Calculated properties

1. PbS (space group No. 194): r2SCAN+rVV10 shifted to the HSE06 gap direct contribution to the absorption coefficient at 589 nm 4.6 per μm
2. Ruddlesden-Popper Ba2PbO4 (space group No. 139), holes: HSE06 + spin-orbit coupling S (600 K, doping 1e+18 cm⁻³) 811 μV/K, S (600 K, doping 1e+19 cm⁻³) 613 μV/K, S (600 K, doping 1e+20 cm⁻³) 414 μV/K, S (600 K, doping 1e+21 cm⁻³) 215 μV/K
3. CrPd6Cu (space group No. 123): r2SCAN + spin-orbit coupling orbital magnetic moment of chromium with spins along c 0.015 Bohr magnetons, m_orb(Cr) for M ∥ a 0.028 Bohr magnetons
4. WMo2Se6 (space group No. 156): HSE06 + spin-orbit coupling undoped thermopower S at 600 K with relaxation time inversely proportional to the DOS 932 μV/K
5. Mn3Cu4Ge2 (space group No. 189): r2SCAN + spin-orbit coupling magneto-crystalline anisotropy energy E_MCA 0.099 meV per magnetic atom
6. Sr2IrSn2 (space group No. 12), 193Ir Mössbauer spectrum: r²SCAN Ir quadrupole splitting 2.62 mm/s, Vzz at the Ir nucleus 16.9 ×10²¹ V/m², electric field gradient asymmetry η at the iridium nucleus 0.10
7. HfAuSi (space group Pnma): r²SCAN Vzz at the Au nucleus 11.1 ×10²¹ V/m², electric field gradient asymmetry η at the gold nucleus 0.41
8. AuAl (space group No. 11): r²SCAN ħω of the lowest plasmon 13.08 eV, spectral width of the hyperbolic regime 0.00 eV